Simulation summary

ZrRb2Cl2I4 (space group C2/m, #12) by r2SCAN+D3(BJ)-ATM+SOC (remark: doubtful: it includes the strain energy of another functional's geometry) -> ΔH_f -1.85 eV/atom
AlCoRuHf (space group F-43m, #216) by LDA -> ΔH_f -0.69 eV/atom
Ta2TiFe3Co3Si3 (space group Imm2) by PBEsol -> ΔH_f -0.56 eV/atom
ZrTaNb (space group P3m1) by PBEsol+SOC (remark: doubtful: it includes the strain energy of another functional's geometry) -> ΔH_f 0.07 eV/atom
NiSc2Mg2 (space group I4/mmm, #139) by HSE06 -> ΔH_f -0.25 eV/atom
ZnTa5 (space group P-62m, #189) by PET-MAD-S 1.6 (machine-learned potential) -> ΔH_f 0.23 eV/atom
In2Ga3BAs6 (space group Pmm2) by r2SCAN -> ΔH_f -0.23 eV/atom
AgYTe2 (space group Pmm2, #25) by SevenNet-l3i5 (machine-learned potential) -> ΔH_f -0.84 eV/atom
RuRh2Ag (space group P4/mmm) by mBEEF -> ΔH_f 0.14 eV/atom
MoCdSrBaO6 (space group F-43m, #216) by r2SCAN -> ΔH_f -2.48 eV/atom
BeZn4SeTe4 (space group R3m) by PBEsol -> ΔH_f -0.42 eV/atom
Ga2BAlN3As (space group Pm) by MACE-MPA-0 (machine-learned potential) -> ΔH_f -0.50 eV/atom
BiIn2SbTe6 (space group Cm) by optB88-vdW (remark: doubtful: it includes the strain energy of another functional's geometry) -> ΔH_f -0.21 eV/atom
Zn2Pb2SSe3 (space group R3m, #160) by r2SCAN -> ΔH_f -0.62 eV/atom
Hf2Zr2VMoNi2 (space group I4mm) by r2SCAN -> ΔH_f -0.21 eV/atom
OsK2O2Br2Cl2 (space group Fmmm, #69) by r2SCAN -> ΔH_f -1.40 eV/atom
ZrIn2ZnN4 (space group I-4, #82) by r2SCAN+D3(BJ) -> ΔH_f -0.57 eV/atom
B3 beryllium monosulfide by PET-OMat-S (machine-learned potential) -> ΔH_f -1.08 eV/atom; vs expt.: formation enthalpy = -56.1 kcal/mol (298 K)
güggenite (Cu2MgO3) by r2SCAN -> ΔH_f -1.42 eV/atom
Ni4Ir (space group I4/m, #87) by HSE06 -> ΔH_f -0.05 eV/atom
In4TlI5 (space group Immm, #71) by HSE06 -> ΔH_f -0.62 eV/atom
W3TiS5Te3 (space group P3m1, #156) by HSE06+D3(BJ) -> ΔH_f -0.75 eV/atom
Mg4Mn4SiGe3 (space group I4mm) by r2SCAN -> ΔH_f -0.25 eV/atom
Rh4Mg3CaN4 (space group I-42m, #121) by PET-MAD-S 1.6 (machine-learned potential) -> ΔH_f -0.46 eV/atom